DFT results

| formula | case | functional | remark | result |
|---|---|---|---|---|
| Ge-doped t-Hf₀.₅Zr₀.₅O₂ (P42/nmc, 6.25% Ge on cation sites) | film constrained in plane to the (111) net of the polar phase, biaxially strained by +2%, own lowest-energy orientation, alloy modeled by one Hf₁₅Zr₁₅Ge₂O₆₄ SQS | r2SCAN+rVV10 | the tetragonal cell is distorted, and is tetragonal only on average | ECN of Ge 4.0; average bond length of Ge 1.793 angstrom; ECN of Hf 6.2; average bond length of Hf 2.117 angstrom; ECN of Zr 6.6; average bond length of Zr 2.147 angstrom |
| Ge-doped t-ZrO₂ (P42/nmc, 6.25% Ge on cation sites) | film constrained in plane to the (001) net of the polar phase, biaxially strained by 0%, own lowest-energy orientation, alloy modeled by one Zr₃₀Ge₂O₆₄ SQS | r2SCAN+rVV10 | - | ECN of Ge 4.0; average bond length of Ge 1.792 angstrom; ECN of Zr 6.3; average bond length of Zr 2.135 angstrom; ECN of O 2.9; average bond length of O 2.099 angstrom |